Simulation summary

reorganized amorphous HfO$_{2}$ surface with F after removal of 2.5 O/nm² and addition of 2 F in place of each, 1.20 nm² cell by r2SCAN+rVV10 (remark: a rebuilt layer, which a real surface needn't reach; one patch of a glass that a learned potential made; the slab may be too thin) → shift of the vacuum level from the unmodified surface, relative to the potential deep in the slab 0.43 eV
Si(111), with one H on each top Si atom, after replacing 7.8 H per nm² by Cl, 1.15 nm² cell by rev-vdW-DF2//r2SCAN+rVV10 (remark: r2SCAN+rVV10 missed its lab check on level shifts) → shift of the vacuum level from the unmodified surface, relative to the potential deep in the slab 1.04 eV
initially bare AlN(10$\bar{1}$0), after replacing 1.1 N per nm² by 3 Br each, 0.93 nm² cell by rev-vdW-DF2//r2SCAN+rVV10 → shift of the vacuum level from the unmodified surface, relative to the potential deep in the slab 0.91 eV
hydroxylated anatase TiO2(001), with 4.7 terminal OH per nm², after adsorbing 1.6 HF per nm², 1.28 nm² cell by rev-vdW-DF2//r2SCAN+rVV10 (remark: a rebuilt layer, which a real surface needn't reach) → shift of the vacuum level from the unmodified surface, relative to the potential deep in the slab -0.33 eV
2.9 HF/nm² adsorbed on fluorinated α-Al$_{2}$O$_{3}$(0001) with an initial bridging-F coverage of 15.3 nm⁻², 1.37 nm² cell by RPBE//r2SCAN+rVV10 (remark: a rebuilt layer, which a real surface needn't reach) → shift of the vacuum level from the unmodified surface, relative to the potential deep in the slab -0.27 eV